When a surface Ru atom (bonded to O and 9 Ru, and to O and Ru of the adsorbate; 1.0 Å below the adsorbate-free surface's top heavy atom; one of 2 alike) beside reacted RuO4 (split into O2Ru (on Ru) and 2 × O (on Ru)) on O-precovered Ru(0001) (0.25 ML, hcp sites, 2×2) (coverage = 0.99/nm2) is calculated with r2SCAN ΔSCF on r2SCAN+rVV10 geometries (remark: its lab check passed, but had no case like this; other products may be lower), the Ru 3d5/2 binding energy (referenced to the Fermi level, calibrated to one measured line) is 280.45 eV, the E_B(Ru 3d5/2) − E_B(substrate Ru 3d5/2) is 0.45 eV, the Ru 3d5/2 CLS in the initial-state approximation, relative to the substrate peak is 0.53 eV and the relaxation contribution to the Ru 3d5/2 chemical shift with respect to the substrate peak is -0.08 eV.